DFT results

## RuPdGa2 (Fm-3m)
DFT-r2SCAN results
DOS within ~0.2 eV of E_F: 0.410 states/eV per atom
average band velocity magnitude at E_F: 4.979 10⁵ m/s
Drude plasma energy ħω_p averaged over directions: 5.330 eV
direction-averaged resistivity scaling figure of merit (ρ_0λ): 12.52 10⁻¹⁶ Ω m²

## ordered GaP₀.₅Sb₀.₅ (C2/m, no. 12)
DFT-r2SCAN results
DOS within ~0.2 eV of E_F: 0.398 states/eV per atom
average band velocity magnitude at E_F: 9.518 10⁵ m/s

## FeCd₂Ag (P4/mmm, no. 123), +3% isotropic strain within the (001) plane
DFT-PBEsol results
DOS within ~0.2 eV of E_F: 0.581 states/eV per atom
average band velocity magnitude at E_F: 5.088 10⁵ m/s
spin polarization near the Fermi level: -44.77 %
largest atomic spin magnetic moment: 2.666 μ_B
strain-induced change in total energy: 4.414 meV/atom
half-trace of the in-plane stress tensor (compression negative): 1.475 GPa

## Ni₆SiGa (P4/mmm, no. 123)
vdW-DF-C09 results
DOS within ~0.2 eV of E_F: 1.047 states/eV per atom
largest atomic spin magnetic moment: 0.000 μ_B

## Ta5Mo (C2/m), on the lattice of V5Mo
DFT-r2SCAN results
DOS within ~0.2 eV of E_F: 0.815 states/eV per atom

## MnP-type nickel monosilicide, uniaxially strained by +2.25% along [010]
DFT-HSE06 results
DOS within ~0.2 eV of E_F: 0.175 states/eV per atom
strain-induced change in total energy: 2.845 meV/atom
uniaxial stress (+ tensile, − compressive): 2.736 GPa

## V₂Se₃ (R-3c, no. 167)
DFT-HSE06 results
remark: not the ground state; doubtful
DOS within ~0.2 eV of E_F: 0.419 states/eV per atom

## ordered GeS₁.₅Te₀.₅ (P3m1, no. 156)
HSE12s results
DOS within ~0.2 eV of E_F: 0.295 states/eV per atom

## MoPt3 (I4/mmm)
DFT-PBEsol results
DOS within ~0.2 eV of E_F: 0.771 states/eV per atom
average band velocity magnitude at E_F: 4.266 10⁵ m/s
Drude plasma energy ħω_p averaged over directions: 5.305 eV
Drude plasma frequency for light polarized in the basal plane: 5.846 eV
intraband plasma frequency ω_p (E ∥ c): 4.010 eV
direction-averaged resistivity scaling figure of merit (ρ_0λ): 8.803 10⁻¹⁶ Ω m²

## Rh₃Ag₂Sb (P-3m1, no. 164), +1.2% isotropic strain within the (0001) plane
DFT-r2SCAN results
DOS within ~0.2 eV of E_F: 0.847 states/eV per atom
strain-induced change in total energy: 4.565 meV/atom
half-trace of the in-plane stress tensor (compression negative): 3.777 GPa

## L12 TiPd₃ (Pm-3m, no. 221), uniaxially strained by -3% along [111]
LAK results
remark: doubtful: the average over energy may be far from the value at the Fermi level itself, and can even change the other way
DOS within ~0.2 eV of E_F: 0.611 states/eV per atom
average band velocity magnitude at E_F: 2.131 10⁵ m/s

## Mo₂RuRh₃Si₂ (I4mm, no. 107), uniaxially strained by -0.8% along [110]
DFT-HSE06 results
DOS within ~0.2 eV of E_F: 0.305 states/eV per atom

## Al4NSb3 (I-42m), +3% uniaxial strain along [110]
DFT-PBEsol results
DOS within ~0.2 eV of E_F: 0.086 states/eV per atom
strain-induced change in total energy: 5.477 meV/atom
uniaxial stress (+ tensile, − compressive): 2.494 GPa

## ZnAg (P4/nmm)
vdW-DF3-opt1 results
DOS within ~0.2 eV of E_F: 0.254 states/eV per atom

## NbNiIrPt (Pmmm)
r²SCAN+rVV10 results
DOS within ~0.2 eV of E_F: 0.355 states/eV per atom
average band velocity magnitude at E_F: 3.692 10⁵ m/s

## PtNi₂Al (I-4m2, no. 119)
vdW-DF-C09 results
DOS within ~0.2 eV of E_F: 1.245 states/eV per atom
average band velocity magnitude at E_F: 2.074 10⁵ m/s
spin polarization near the Fermi level: -15.75 %
largest atomic spin magnetic moment: 0.108 μ_B

## LaRhNiGa₂ (I-4m2, no. 119)
DFT-HSE06 results
DOS within ~0.2 eV of E_F: 0.507 states/eV per atom
shear modulus (VRH average): 46.71 GPa
VRH Young's modulus: 121.7 GPa
C11: 159.3 GPa
C12: 87.65 GPa
C13: 74.92 GPa

## WNb₂C₃ (Cm, no. 8)
DFT-r2SCAN results
DOS within ~0.2 eV of E_F: 0.596 states/eV per atom
Drude plasma energy ħω_p averaged over directions: 4.211 eV
direction-averaged resistivity scaling figure of merit (ρ_0λ): 10.68 10⁻¹⁶ Ω m²

## Ir₂PtCu₂Al₃ (Cmm2, no. 35)
DFT-r2SCAN results
DOS within ~0.2 eV of E_F: 0.317 states/eV per atom

## Sr₂AgSi (Amm2, no. 38)
rev-vdW-DF2 results
DOS within ~0.2 eV of E_F: 0.659 states/eV per atom
average band velocity magnitude at E_F: 3.198 10⁵ m/s

## Sc₂TaRu₃Si₃ (Amm2, no. 38)
DFT-r2SCAN results
DOS within ~0.2 eV of E_F: 0.378 states/eV per atom

## TiMoPt6 (P4/mmm)
DFT-PBEsol results
DOS within ~0.2 eV of E_F: 0.940 states/eV per atom
spin polarization near the Fermi level: 45.27 %
shear modulus (VRH average): 111.8 GPa
VRH Young's modulus: 295.3 GPa
C11: 378.3 GPa
C12: 218.2 GPa

## Pb7Sn3 (C2/m), -1% biaxial strain in the (001) plane
DFT-r2SCAN results
DOS within ~0.2 eV of E_F: 0.491 states/eV per atom
strain-induced change in total energy: 1.118 meV/atom
half-trace of the in-plane stress tensor (compression negative): -0.577 GPa

## Rh₄Ni (I4/m, no. 87)
AM05 results
DOS within ~0.2 eV of E_F: 1.531 states/eV per atom

## FeCoAl₂ (Fm-3m, no. 225), at 10 gigapascals
DFT (LDA) results
DOS within ~0.2 eV of E_F: 0.846 states/eV per atom
average band velocity magnitude at E_F: 3.071 10⁵ m/s

## TaCuAl₂ (P4/mmm, no. 123), same cell size and shape as TaCuGa₂
DFT-PBEsol results
DOS within ~0.2 eV of E_F: 0.259 states/eV per atom
average band velocity magnitude at E_F: 6.412 10⁵ m/s

## NiAl₄ (R-3m, no. 166)
DFT-PBEsol results
DOS within ~0.2 eV of E_F: 0.418 states/eV per atom
Drude plasma energy ħω_p averaged over directions: 7.761 eV
Drude plasma frequency for light polarized in the basal plane: 7.471 eV
intraband plasma frequency ω_p (E ∥ c): 8.310 eV
direction-averaged resistivity scaling figure of merit (ρ_0λ): 8.329 10⁻¹⁶ Ω m²
bulk resistivity × MFP, basal plane: 8.955 10⁻¹⁶ Ω m²

## Cu₃AsTe₂Se₂ (C2, no. 5), +3% [001] uniaxial strain, lateral dimensions fixed
DFT-PBEsol results
DOS within ~0.2 eV of E_F: 0.402 states/eV per atom
strain-induced change in total energy: 5.461 meV/atom
uniaxial stress (+ tensile, − compressive): 2.418 GPa

## YPd (Cmcm, no. 63)
TPSS results
DOS within ~0.2 eV of E_F: 0.683 states/eV per atom
average band velocity magnitude at E_F: 4.720 10⁵ m/s

## Ru₂Ga₃ (I4/mmm, no. 139), uniaxially strained by +1.5% along [100]
HISS results
DOS within ~0.2 eV of E_F: 0.232 states/eV per atom
strain-induced change in total energy: 2.439 meV/atom
uniaxial stress (+ tensile, − compressive): 3.840 GPa

## Au₂In₂B (Immm, no. 71), same cell size and shape as Ir₂In₂B
DFT-PBEsol results
DOS within ~0.2 eV of E_F: 0.375 states/eV per atom

## RuPtAl₂ (P4/mmm, no. 123)
vdW-DF results
DOS within ~0.2 eV of E_F: 0.175 states/eV per atom
average band velocity magnitude at E_F: 7.406 10⁵ m/s